Q: What does DFT (r2SCAN) give for orthorhombic BaPtCd (Pnma, no. 62)?
A: The net magnetic moment is 0.00 μB per atom.

Q: What does DFT (r2SCAN) give for tetragonal HfTiGe2S2 (P4/nmm, no. 129)?
A: The density is 7.28 g/cm³, the energy above competing phases is 74 meV/atom, the cohesive energy is 5.19 eV/atom and the states at Fermi level is 0.22 per eV per atom.

Task: estimate the VASP (PBEsol with hybrid band edges) result for a crystal of CuScO2 with magnesium doping of 10^19.6 per cm³, thermally annealed at 450 °C following 450 °C growth at anion share 1 and copper share 0.5 under hydrogen at 10^−0.5 bar (remark: hydrogen from H2 or its compound with the anion, whichever gives it the lower chemical potential).
Answer: acceptor level 0.256 eV

Q: What does VASP (PBEsol) give for GaAs with 25% AlAs, doped with 10^18.6 cm⁻³ Zn and 10^17.55 cm⁻³ Te, grown at 400 °C with anion share 1 and 10^−1 bar of hydrogen, annealed at 400 °C?
A: The log10 of the holes per cm³ is 18.47, the log10 of the compensating charge per cm³ is 17.21, the log10 of the solubility per cm³ is 19.86 and the supersaturation is -0.147 eV.